Formula, System, Theory, Remark, "Estimated residual outward kinetic energy of Al4Cl10 after escape, for a recoil energy of 6.039 eV [eV]"
"initially bare Al(110), then modified (added Cl: 13.3 per nm²)", "recoil ejection of AlCl from the surface, kick along the outward normal to the group fragment of 1 Al and 1 Cl as a whole with ligands that it shared with its neighbours, which has 6 Al-Al and 1 Cl-Al bonds to the surface and whose Al lies 5.69 Å below the highest atom, 0.90 nm² cell at 0 K", r²SCAN molecular dynamics, "not checked against measurements; may be off, as the trajectory didn't conserve energy well", 0.06